Computed values

Si dangling bond (backed by three O) with P in place of the Si near the interface of nitrided SiO2 on Si(001), at a depth of 5.9 Å in amorphous SiO2 from interface 1 / HISS (remark: one site in one model; not checked against measurements) / passivation reaction energy (negative if exothermic) exchanging atoms with black P and Si (Fermi level at mid-gap of Si) 0.98 eV